compound, case, functional, remark, result
4H-SiC, "C–Sc defect pair (C(Si)–Sc(Si)), charge-state-specific ground-state geometry", HSE06 hybrid DFT, not checked against measurements, "relaxation volume (charge state +1, electron reservoir at the VBM) -0.4 Å³; relaxation volume of the defect with charge +1, electron chemical potential at the CBM -0.1 Å³; linear strain dependence of the formation energy under in-plane biaxial tension on (001), defect charge +1, Fermi level pinned at the valence band edge -66 meV/%; rate of change of the formation energy with uniaxial-stress tensile strain along [100], q = +1, Fermi energy at the valence band edge, lowest value over orientations -49 meV/%; maximum strain derivative of the defect formation energy over orientations, uniaxial tension along [100], charge state +1, Fermi level at the VBM 13 meV/%"
Ge-I, "Ga–H defect pair (Ga(Ge)–Hᵢ), charge-state-specific ground-state geometry", HSE06 hybrid DFT, -, "defect relaxation volume for q = 0 11.5 Å³; biaxial strain coefficient of the formation energy, (001) plane, tensile strain positive, charge state q = 0 -68 meV/%; lowest slope of formation energy vs. tensile strain among defect orientations, uniaxial stress along [110], charge 0 -43 meV/%; dE_f/dε for uniaxial stress ∥ [110] (ε > 0 in tension, q = 0, max. over orientations) -23 meV/%"